Calculated properties

When an As atom (bonded to 1 Ga at 2.48 Å, 1 In at 2.69 Å and 1 Al at 2.73 Å; 2.3 Å from the defect's centre; 0.8 Å into the In0.5Ga0.5As from the interface) at an As dangling bond (backed by one Al, one Ga and one In) with added OH (charge -1; spin moment 1 μB; 0.1 Å into the In0.5Ga0.5As from the interface) in a stack of Al$_2$O$_3$/As-terminated In$_{0.5}$Ga$_{0.5}$As(001) is calculated with PBEsol ΔSCF on HSE06 geometries (remark: atoms' shifts narrowly missed their lab check; one small model of the interface; the alloy is an ordered stand-in; the passivant doesn't stay bonded at the defect; the defect has rebonded away from its first site), the initial-state part of the defect-induced As 3d BE shift (same atom, with vs. without the defect) is -0.36 eV and the core-hole screening contribution to the As 3d shift with respect to the same atom in the absence of the defect is -0.58 eV.